Computed values

Q: What does DFT-r2SCAN give for FeMo2S4 (C2/c)?
A: The highest hole effective mass in any crystal direction is 3.07 mₑ, the energy separation between the highest and second-highest valence bands at the VBM k-point is 0.17 eV, the closest approach in energy of the next band to the lowest conduction band in the vicinity of the CBM is 0.00 eV, the closest approach in energy of the top valence band to the next lower band around the VBM is 0.05 eV, the energy of the lowest opposite-spin conduction state above the conduction band minimum is 0.00 eV and the splitting between the spin-up and spin-down valence band maxima is 0.00 eV.

Q: What does r2SCAN+rVV10 give for AuLi10N3 (P-6m2)?
A: The highest hole effective mass in any crystal direction is 2.88 mₑ, the energy separation between the highest and second-highest valence bands at the VBM k-point is 0.35 eV, the closest approach in energy of the next band to the lowest conduction band in the vicinity of the CBM is 1.18 eV, the closest approach in energy of the top valence band to the next lower band around the VBM is 0.16 eV, the larger of the average electron and hole effective masses is 1.55 mₑ and the electron–hole directional contrast is 16.6.